Formula  Symmetry  Case  Functional  Mean atomic volume [Å³/atom]
Co3 Mo1 Si4  #146  (10-10) biaxial strain, ε = +3%  DFT (PBEsol)  12